B20 RuGe, Mn atom occupying a Ru lattice site, 1 of 16 replaced
functional: DFT-PBEsol
remark: doubtful
energy of substitution: 0.43 eV

Pb3O4 (space group Pbam), Fe substituting for Pb (site 2 of 2), 1 in 12
functional: DFT-PBEsol
remark: doubtful: it relaxed to a cell whose proportions differ from the given one's by over 8%
energy of substitution: 1.11 eV

orthorhombic ordered Ge0.75Si0.25 (space group No. 51), Al atom occupying a Ge lattice site (site 3 of 3), 1 of 24 replaced
functional: DFT-r2SCAN
energy of substitution: 0.54 eV

rhombohedral Al6Ge5 (space group No. 167), Br atom occupying a Ge lattice site (4-fold site), 1 of 20 replaced
functional: DFT-HSE06
energy of substitution: 1.62 eV